First-principles data

r²SCAN gives Sr3Ga2GeSi (space group Imm2, No. 44) an elastic stiffness constant C44 of 29.2 GPa, an elastic stiffness constant C55 of 32.2 GPa and an elastic stiffness constant C66 of 39.0 GPa. r²SCAN+rVV10 predicts that BaLa4Te5 (space group C2/m, No. 12) has an elastic stiffness constant C46 of -20.1 GPa. r²SCAN+U gives CuV6O15 (space group P1, No. 1) an elastic stiffness constant C11 of 247 GPa, an elastic stiffness constant C12 of 42.4 GPa, an elastic stiffness constant C13 of 76.2 GPa, an elastic stiffness constant C22 of 53.9 GPa, an elastic stiffness constant C23 of 31.9 GPa and an elastic stiffness constant C33 of 158 GPa. r²SCAN gives Ba3Pd2Zn2 (space group Immm, No. 71) an elastic stiffness constant C11 of 52.9 GPa, an elastic stiffness constant C12 of 21.0 GPa, an elastic stiffness constant C13 of 22.3 GPa, an elastic stiffness constant C22 of 49.3 GPa, an elastic stiffness constant C23 of 22.0 GPa and an elastic stiffness constant C33 of 30.2 GPa.